Relaxed structures from a DFT study of H on N's site at the threading edge (a-type) dislocation in AlN (P63mc)

They can include metastable forms and reference structures, such as a clean host or a free molecule. Learned potentials proposed many of the starting structures, and made any amorphous part.

The defect in the perfect supercell (Al336HN335, charge -2), relaxed in r2SCAN with forces of up to 0.18 eV/Å left:
672
Lattice="17.088 -18.8346 0 20.1949 18.8346 0 0 0 9.9566" pbc="T T T"
Al 2.942 1.675 0.008
Al 17.214 -17.026 0.103
H 2.933 0.105 0.441
N 15.515 -14.321 1.894
N 18.627 -14.335 1.891
N 21.753 -14.327 1.869
N 10.87 -11.656 1.89
N 13.971 -11.646 1.892
N 17.081 -11.648 1.891
N 20.192 -11.65 1.887
N 23.304 -11.65 1.882
N 9.318 -8.967 1.885
N 12.422 -8.962 1.888
N 15.53 -8.962 1.89
N 18.639 -8.963 1.89
N 21.746 -8.963 1.888
N 24.854 -8.964 1.887
N 7.765 -6.279 1.877
N 10.871 -6.275 1.883
N 13.978 -6.274 1.887
N 17.085 -6.274 1.889
N 20.193 -6.274 1.89
N 23.3 -6.275 1.889
N 26.407 -6.276 1.888
N 29.513 -6.277 1.886
N 6.212 -3.59 1.863
N 9.318 -3.586 1.876
N 12.425 -3.585 1.883
N 15.532 -3.585 1.888
N 18.639 -3.585 1.889
N 21.746 -3.586 1.89
N 24.853 -3.586 1.89
N 27.959 -3.586 1.889
N 31.065 -3.587 1.885
N 1.511 -0.923 1.866
N 4.665 -0.892 1.858
N 7.769 -0.893 1.867
N 10.874 -0.895 1.879
N 13.98 -0.895 1.885
N 17.086 -0.896 1.888
N 20.193 -0.896 1.889
N 23.3 -0.896 1.89
N 26.406 -0.896 1.89
N 29.511 -0.896 1.889
N 32.612 -0.896 1.887
N 35.705 -0.887 1.871
N 6.237 1.805 1.864
N 9.33 1.799 1.876
N 12.431 1.796 1.883
N 15.535 1.795 1.886
N 18.64 1.794 1.888
N 21.747 1.793 1.889
N 24.853 1.793 1.89
N 27.958 1.794 1.89
N 31.058 1.796 1.891
N 34.146 1.799 1.891
N 7.771 4.494 1.879
N 10.876 4.489 1.882
N 13.981 4.486 1.885
N 17.087 4.484 1.886
N 20.193 4.483 1.887
N 23.3 4.482 1.887
N 26.406 4.483 1.889
N 29.512 4.485 1.891
N 32.615 4.49 1.895
N 9.322 7.181 1.884
N 12.428 7.178 1.885
N 15.533 7.176 1.885
N 18.639 7.173 1.884
N 21.746 7.172 1.884
N 24.853 7.172 1.885
N 27.96 7.174 1.887
N 10.873 9.869 1.886
N 13.979 9.867 1.885
N 17.085 9.864 1.882
N 20.191 9.861 1.879
N 23.3 9.859 1.878
N 26.408 9.861 1.881
N 21.744 12.547 1.868
N 24.855 12.546 1.871
N 15.531 12.556 1.882
N 18.636 12.552 1.874
N 17.082 15.246 1.877
N 20.183 15.235 1.851
N 23.3 15.227 1.85
N 16.978 -16.977 2.005
N 3.161 1.858 1.957
Al 1.536 0.932 2.327
Al 4.653 -4.479 2.449
Al 3.086 -1.78 2.405
Al 6.196 -1.785 2.442
Al 21.743 14.36 2.444
Al 20.181 17.045 2.43
Al 13.987 -15.249 2.483
Al 17.068 -15.22 2.516
Al 20.196 -15.225 2.479
Al 12.427 -12.556 2.481
Al 18.637 -12.558 2.475
Al 21.746 -12.556 2.469
Al 15.528 -12.547 2.483
Al 10.871 -9.863 2.477
Al 13.976 -9.861 2.48
Al 17.085 -9.865 2.48
Al 20.191 -9.868 2.478
Al 23.299 -9.866 2.475
Al 26.406 -9.865 2.475
Al 9.314 -7.17 2.47
Al 12.421 -7.171 2.476
Al 15.53 -7.174 2.478
Al 18.638 -7.176 2.479
Al 21.745 -7.176 2.478
Al 24.853 -7.175 2.477
Al 27.962 -7.173 2.476
Al 7.755 -4.477 2.46
Al 10.864 -4.479 2.47
Al 13.974 -4.482 2.475
Al 17.083 -4.484 2.478
Al 20.192 -4.485 2.479
Al 23.3 -4.484 2.479
Al 26.409 -4.483 2.478
Al 29.518 -4.482 2.476
Al 9.307 -1.788 2.463
Al 12.419 -1.791 2.471
Al 15.529 -1.792 2.476
Al 18.638 -1.793 2.478
Al 21.746 -1.793 2.479
Al 24.855 -1.793 2.479
Al 27.964 -1.792 2.479
Al 31.072 -1.791 2.477
Al 34.179 -1.788 2.467
Al 4.663 0.907 2.451
Al 7.763 0.9 2.456
Al 10.869 0.899 2.469
Al 13.977 0.898 2.474
Al 17.085 0.898 2.477
Al 20.193 0.897 2.478
Al 23.301 0.897 2.479
Al 26.409 0.898 2.479
Al 29.516 0.898 2.48
Al 32.619 0.899 2.48
Al 35.698 0.901 2.506
Al 6.201 3.587 2.457
Al 9.313 3.589 2.467
Al 12.423 3.589 2.472
Al 15.531 3.589 2.475
Al 18.639 3.589 2.476
Al 21.747 3.588 2.477
Al 24.855 3.588 2.478
Al 27.964 3.588 2.479
Al 31.072 3.588 2.481
Al 7.762 6.278 2.471
Al 10.87 6.279 2.473
Al 13.978 6.28 2.474
Al 17.086 6.28 2.474
Al 20.193 6.28 2.474
Al 23.301 6.279 2.474
Al 26.408 6.279 2.476
Al 29.516 6.279 2.478
Al 12.426 8.971 2.474
Al 15.533 8.972 2.473
Al 18.64 8.972 2.471
Al 21.747 8.971 2.469
Al 24.853 8.971 2.47
Al 27.96 8.97 2.474
Al 13.982 11.663 2.474
Al 17.089 11.664 2.469
Al 20.194 11.664 2.463
Al 23.298 11.664 2.461
Al 26.405 11.662 2.466
Al 15.539 14.355 2.471
Al 18.645 14.356 2.457
N 4.664 -4.495 4.347
N 3.123 -1.812 4.301
N 6.221 -1.799 4.345
N 1.549 0.896 4.291
N 4.683 0.891 4.347
N 21.739 14.343 4.344
N 20.155 17.021 4.322
N 13.978 -15.246 4.385
N 17.085 -15.221 4.406
N 20.191 -15.209 4.37
N 12.424 -12.554 4.382
N 15.528 -12.547 4.384
N 18.637 -12.54 4.377
N 21.749 -12.545 4.371
N 10.871 -9.864 4.377
N 13.976 -9.86 4.38
N 17.084 -9.858 4.38
N 20.193 -9.858 4.378
N 23.301 -9.859 4.376
N 26.408 -9.861 4.375
N 9.319 -7.175 4.371
N 12.424 -7.171 4.376
N 15.531 -7.17 4.378
N 18.639 -7.17 4.379
N 21.747 -7.171 4.378
N 24.854 -7.171 4.378
N 27.96 -7.173 4.376
N 7.766 -4.486 4.362
N 10.872 -4.482 4.37
N 13.978 -4.481 4.376
N 17.085 -4.481 4.378
N 20.193 -4.482 4.379
N 23.3 -4.482 4.379
N 26.407 -4.482 4.378
N 29.513 -4.483 4.376
N 9.321 -1.792 4.364
N 12.426 -1.792 4.372
N 15.533 -1.792 4.376
N 18.639 -1.792 4.378
N 21.746 -1.792 4.379
N 24.853 -1.793 4.379
N 27.959 -1.793 4.379
N 31.063 -1.793 4.377
N 34.163 -1.798 4.369
N 7.776 0.899 4.356
N 10.877 0.899 4.369
N 13.981 0.899 4.374
N 17.087 0.898 4.377
N 20.193 0.897 4.378
N 23.3 0.897 4.379
N 26.406 0.897 4.38
N 29.512 0.898 4.38
N 32.616 0.899 4.383
N 35.707 0.885 4.399
N 6.213 3.597 4.358
N 9.322 3.592 4.367
N 12.428 3.59 4.372
N 15.534 3.588 4.375
N 18.64 3.587 4.376
N 21.747 3.587 4.377
N 24.853 3.587 4.378
N 27.96 3.587 4.379
N 31.066 3.588 4.382
N 7.768 6.285 4.371
N 10.874 6.282 4.373
N 13.98 6.28 4.374
N 17.086 6.277 4.374
N 20.193 6.276 4.374
N 23.3 6.276 4.374
N 26.407 6.277 4.376
N 29.513 6.278 4.379
N 12.426 8.971 4.375
N 15.532 8.968 4.373
N 18.638 8.966 4.371
N 21.746 8.965 4.369
N 24.853 8.965 4.37
N 27.961 8.966 4.373
N 13.978 11.66 4.374
N 17.083 11.656 4.369
N 20.19 11.654 4.363
N 23.299 11.654 4.36
N 26.409 11.654 4.365
N 15.529 14.348 4.371
N 18.633 14.342 4.359
Al 1.548 -0.906 4.833
Al 17.111 -17.056 4.933
Al 6.204 -3.579 4.945
Al 4.65 -0.897 4.923
Al 7.753 -0.894 4.948
Al 3.096 1.79 4.88
Al 6.206 1.793 4.945
Al 21.746 12.564 4.945
Al 24.852 12.561 4.948
Al 20.194 15.256 4.942
Al 23.298 15.255 4.923
Al 15.537 -14.351 4.983
Al 21.741 -14.352 4.963
Al 18.643 -14.345 4.977
Al 10.875 -11.659 4.968
Al 13.981 -11.659 4.972
Al 17.087 -11.661 4.972
Al 20.191 -11.663 4.966
Al 23.296 -11.661 4.963
Al 9.318 -8.966 4.963
Al 12.424 -8.966 4.967
Al 15.532 -8.969 4.969
Al 18.638 -8.971 4.968
Al 21.745 -8.971 4.967
Al 24.852 -8.969 4.966
Al 7.761 -6.273 4.956
Al 10.868 -6.274 4.962
Al 13.976 -6.276 4.966
Al 17.084 -6.278 4.968
Al 20.192 -6.279 4.968
Al 23.299 -6.279 4.968
Al 26.408 -6.277 4.967
Al 29.516 -6.276 4.965
Al 9.31 -3.582 4.955
Al 12.42 -3.585 4.962
Al 15.529 -3.587 4.966
Al 18.638 -3.588 4.968
Al 21.746 -3.588 4.968
Al 24.855 -3.587 4.968
Al 27.963 -3.586 4.967
Al 31.072 -3.584 4.964
Al 10.864 -0.895 4.958
Al 13.974 -0.896 4.963
Al 17.084 -0.896 4.966
Al 20.192 -0.897 4.968
Al 23.301 -0.897 4.968
Al 26.41 -0.896 4.969
Al 29.519 -0.895 4.968
Al 32.628 -0.895 4.966
Al 35.732 -0.902 4.962
Al 9.313 1.794 4.955
Al 12.422 1.795 4.961
Al 15.53 1.795 4.965
Al 18.639 1.794 4.966
Al 21.747 1.794 4.967
Al 24.856 1.794 4.968
Al 27.965 1.794 4.969
Al 31.074 1.794 4.972
Al 34.185 1.791 4.986
Al 7.758 4.482 4.955
Al 10.868 4.485 4.96
Al 13.977 4.485 4.963
Al 17.085 4.486 4.965
Al 20.193 4.485 4.965
Al 23.301 4.485 4.966
Al 26.41 4.485 4.967
Al 29.519 4.484 4.969
Al 32.629 4.482 4.971
Al 9.316 7.175 4.962
Al 12.424 7.176 4.963
Al 15.532 7.177 4.963
Al 18.639 7.177 4.962
Al 21.747 7.177 4.962
Al 24.855 7.177 4.963
Al 27.962 7.176 4.965
Al 10.872 9.867 4.965
Al 13.98 9.868 4.963
Al 17.087 9.869 4.961
Al 20.194 9.869 4.957
Al 23.3 9.87 4.956
Al 26.407 9.868 4.959
Al 15.536 12.56 4.961
Al 18.641 12.561 4.954
Al 17.092 15.251 4.956
N 1.548 -0.992 6.686
N 17.13 -17.064 6.843
N 6.211 -3.586 6.846
N 4.655 -0.898 6.816
N 7.762 -0.895 6.848
N 3.119 1.804 6.764
N 6.226 1.803 6.832
N 21.745 12.544 6.844
N 24.857 12.544 6.846
N 20.188 15.232 6.841
N 23.306 15.217 6.811
N 15.534 -14.352 6.876
N 18.641 -14.345 6.868
N 21.75 -14.346 6.858
N 10.872 -11.658 6.868
N 13.979 -11.657 6.871
N 17.086 -11.657 6.871
N 20.192 -11.656 6.866
N 23.299 -11.656 6.863
N 9.319 -8.968 6.863
N 12.425 -8.966 6.867
N 15.532 -8.966 6.869
N 18.639 -8.965 6.868
N 21.746 -8.965 6.867
N 24.853 -8.966 6.866
N 7.766 -6.278 6.856
N 10.872 -6.276 6.862
N 13.978 -6.276 6.866
N 17.086 -6.275 6.868
N 20.192 -6.276 6.868
N 23.299 -6.276 6.868
N 26.407 -6.276 6.867
N 29.514 -6.276 6.865
N 9.318 -3.585 6.855
N 12.425 -3.585 6.862
N 15.532 -3.586 6.866
N 18.639 -3.586 6.868
N 21.746 -3.586 6.868
N 24.853 -3.586 6.868
N 27.96 -3.586 6.867
N 31.067 -3.586 6.864
N 10.872 -0.895 6.858
N 13.979 -0.895 6.863
N 17.086 -0.896 6.866
N 20.193 -0.896 6.868
N 23.3 -0.897 6.869
N 26.407 -0.896 6.869
N 29.515 -0.896 6.868
N 32.623 -0.896 6.866
N 35.731 -0.9 6.857
N 9.325 1.798 6.854
N 12.429 1.796 6.861
N 15.534 1.795 6.864
N 18.64 1.794 6.866
N 21.747 1.793 6.867
N 24.854 1.793 6.868
N 27.962 1.793 6.869
N 31.072 1.794 6.872
N 34.189 1.793 6.883
N 7.77 4.491 6.854
N 10.875 4.488 6.86
N 13.981 4.486 6.863
N 17.087 4.484 6.864
N 20.193 4.483 6.865
N 23.3 4.482 6.866
N 26.408 4.483 6.867
N 29.515 4.484 6.869
N 32.622 4.485 6.872
N 9.321 7.18 6.862
N 12.427 7.178 6.863
N 15.533 7.175 6.863
N 18.639 7.173 6.862
N 21.746 7.171 6.862
N 24.854 7.171 6.863
N 27.961 7.173 6.865
N 10.873 9.869 6.865
N 13.979 9.867 6.863
N 17.085 9.864 6.861
N 20.192 9.86 6.857
N 23.3 9.859 6.856
N 26.409 9.86 6.858
N 15.532 12.557 6.861
N 18.637 12.552 6.854
N 17.085 15.247 6.856
Al 20.187 -15.287 7.436
Al 9.315 -7.17 7.45
Al 4.653 -4.482 7.431
Al 7.754 -4.475 7.443
Al 10.864 -4.479 7.449
Al 3.089 -1.797 7.404
Al 6.184 -1.779 7.445
Al 9.303 -1.787 7.444
Al 1.629 0.77 7.434
Al 4.634 0.907 7.425
Al 7.752 0.901 7.44
Al 10.866 0.899 7.447
Al 6.206 3.581 7.442
Al 9.313 3.587 7.446
Al 7.761 6.276 7.45
Al 18.64 8.972 7.449
Al 21.747 8.971 7.447
Al 24.854 8.97 7.448
Al 17.089 11.664 7.448
Al 20.195 11.664 7.441
Al 23.3 11.663 7.439
Al 26.405 11.661 7.444
Al 18.648 14.357 7.442
Al 21.752 14.355 7.424
Al 20.224 17.051 7.419
Al 13.992 -15.252 7.468
Al 17.104 -15.284 7.457
Al 12.431 -12.559 7.46
Al 15.539 -12.567 7.463
Al 18.64 -12.573 7.465
Al 21.74 -12.569 7.454
Al 10.872 -9.865 7.455
Al 13.98 -9.868 7.458
Al 17.086 -9.872 7.459
Al 20.191 -9.873 7.457
Al 23.297 -9.87 7.455
Al 26.405 -9.866 7.454
Al 12.422 -7.173 7.454
Al 15.531 -7.176 7.457
Al 18.638 -7.178 7.458
Al 21.745 -7.178 7.457
Al 24.853 -7.176 7.456
Al 27.962 -7.173 7.455
Al 13.974 -4.483 7.454
Al 17.083 -4.485 7.456
Al 20.192 -4.485 7.457
Al 23.3 -4.485 7.457
Al 26.409 -4.483 7.457
Al 29.519 -4.481 7.455
Al 12.418 -1.791 7.451
Al 15.528 -1.793 7.454
Al 18.638 -1.794 7.457
Al 21.747 -1.794 7.457
Al 24.856 -1.793 7.458
Al 27.966 -1.792 7.457
Al 31.079 -1.789 7.456
Al 34.194 -1.786 7.452
Al 13.975 0.898 7.452
Al 17.084 0.898 7.455
Al 20.193 0.897 7.456
Al 23.302 0.897 7.457
Al 26.412 0.898 7.458
Al 29.524 0.898 7.459
Al 32.643 0.898 7.462
Al 35.786 0.9 7.467
Al 12.422 3.589 7.451
Al 15.531 3.589 7.453
Al 18.639 3.588 7.455
Al 21.747 3.588 7.455
Al 24.856 3.588 7.456
Al 27.966 3.588 7.458
Al 31.076 3.587 7.46
Al 10.869 6.279 7.451
Al 13.978 6.28 7.452
Al 17.086 6.28 7.453
Al 20.193 6.28 7.452
Al 23.301 6.279 7.453
Al 26.409 6.279 7.454
Al 29.518 6.278 7.457
Al 12.426 8.971 7.453
Al 15.533 8.972 7.452
Al 27.961 8.97 7.452
Al 13.983 11.664 7.452
Al 15.541 14.357 7.45
N 20.177 -15.288 9.329
N 17.065 -15.232 9.348
N 9.317 -7.173 9.35
N 4.67 -4.516 9.328
N 7.76 -4.479 9.342
N 10.869 -4.481 9.349
N 3.123 -1.899 9.269
N 6.186 -1.774 9.338
N 9.313 -1.789 9.343
N 34.187 -1.783 9.35
N 7.782 0.906 9.337
N 10.879 0.9 9.346
N 4.704 0.96 9.287
N 6.225 3.607 9.34
N 9.325 3.595 9.346
N 7.769 6.287 9.349
N 18.637 8.966 9.349
N 21.745 8.963 9.347
N 24.854 8.963 9.348
N 23.299 11.648 9.339
N 26.412 11.648 9.343
N 17.087 11.662 9.348
N 20.189 11.651 9.341
N 21.74 14.327 9.322
N 18.647 14.359 9.34
N 20.226 17.077 9.317
N 13.974 -15.241 9.365
N 12.423 -12.553 9.36
N 18.639 -12.564 9.363
N 21.742 -12.564 9.351
N 15.526 -12.546 9.36
N 10.871 -9.863 9.355
N 13.976 -9.86 9.357
N 17.085 -9.864 9.359
N 20.192 -9.866 9.357
N 23.299 -9.865 9.354
N 26.409 -9.86 9.353
N 12.423 -7.171 9.354
N 15.531 -7.172 9.357
N 18.639 -7.173 9.357
N 21.746 -7.173 9.357
N 24.853 -7.173 9.356
N 27.961 -7.172 9.355
N 13.977 -4.481 9.354
N 17.085 -4.482 9.357
N 20.193 -4.482 9.357
N 23.3 -4.483 9.357
N 26.408 -4.482 9.357
N 29.516 -4.482 9.355
N 12.424 -1.791 9.35
N 15.532 -1.792 9.354
N 18.639 -1.792 9.357
N 21.747 -1.793 9.357
N 24.854 -1.793 9.358
N 27.962 -1.792 9.357
N 31.072 -1.79 9.355
N 13.982 0.899 9.352
N 17.087 0.898 9.355
N 20.194 0.897 9.356
N 23.301 0.897 9.357
N 26.408 0.897 9.358
N 29.518 0.898 9.358
N 32.634 0.901 9.359
N 35.78 0.925 9.367
N 12.429 3.591 9.351
N 15.534 3.588 9.353
N 18.64 3.587 9.354
N 21.747 3.586 9.355
N 24.854 3.586 9.356
N 27.961 3.587 9.357
N 31.067 3.589 9.36
N 10.875 6.283 9.351
N 13.98 6.28 9.352
N 17.086 6.277 9.352
N 20.192 6.276 9.352
N 23.3 6.275 9.353
N 26.407 6.276 9.354
N 29.514 6.277 9.357
N 12.427 8.972 9.353
N 15.533 8.97 9.352
N 27.962 8.965 9.351
N 13.981 11.662 9.352
N 15.537 14.355 9.35
Al 1.655 -0.716 9.814
Al 15.539 -14.353 9.95
Al 18.638 -14.4 9.943
Al 21.721 -14.39 9.924
Al 10.874 -11.659 9.947
Al 13.981 -11.659 9.948
Al 17.09 -11.671 9.947
Al 20.188 -11.675 9.943
Al 23.291 -11.671 9.939
Al 9.317 -8.965 9.941
Al 12.424 -8.966 9.945
Al 15.533 -8.971 9.946
Al 18.639 -8.974 9.946
Al 21.743 -8.974 9.944
Al 24.85 -8.972 9.943
Al 7.758 -6.269 9.933
Al 10.867 -6.273 9.94
Al 13.976 -6.277 9.944
Al 17.084 -6.279 9.946
Al 20.192 -6.28 9.946
Al 23.299 -6.28 9.946
Al 26.407 -6.278 9.945
Al 29.517 -6.274 9.943
Al 6.189 -3.562 9.917
Al 9.306 -3.579 9.932
Al 12.418 -3.584 9.94
Al 15.529 -3.587 9.944
Al 18.638 -3.588 9.946
Al 21.746 -3.588 9.946
Al 24.855 -3.587 9.946
Al 27.965 -3.586 9.945
Al 31.077 -3.582 9.942
Al 7.734 -0.887 9.922
Al 10.859 -0.894 9.935
Al 13.973 -0.896 9.941
Al 17.083 -0.897 9.944
Al 20.192 -0.897 9.946
Al 23.301 -0.897 9.947
Al 26.411 -0.896 9.947
Al 29.523 -0.895 9.946
Al 32.641 -0.891 9.943
Al 35.775 -0.868 9.928
Al 4.547 -0.824 9.903
Al 6.205 1.804 9.916
Al 9.315 1.796 9.933
Al 12.423 1.795 9.939
Al 15.531 1.795 9.943
Al 18.639 1.794 9.944
Al 21.747 1.794 9.945
Al 24.857 1.794 9.946
Al 27.968 1.794 9.947
Al 31.084 1.793 9.947
Al 34.216 1.794 9.948
Al 7.761 4.488 9.936
Al 10.869 4.486 9.939
Al 13.977 4.486 9.941
Al 17.085 4.486 9.943
Al 20.193 4.485 9.943
Al 23.301 4.485 9.944
Al 26.41 4.484 9.945
Al 29.519 4.483 9.947
Al 9.316 7.176 9.941
Al 12.425 7.177 9.941
Al 15.532 7.178 9.941
Al 18.639 7.177 9.941
Al 21.747 7.176 9.94
Al 24.855 7.175 9.941
Al 27.963 7.175 9.944
Al 10.872 9.868 9.943
Al 13.981 9.87 9.941
Al 17.088 9.872 9.938
Al 20.193 9.868 9.935
Al 23.3 9.867 9.934
Al 26.408 9.865 9.937
Al 15.539 12.565 9.939
Al 18.647 12.571 9.931
Al 21.744 12.557 9.925
Al 24.856 12.551 9.927
Al 23.3 15.226 9.906
Al 17.103 15.263 9.933
Al 20.221 15.288 9.91
Al 32.627 4.483 9.952
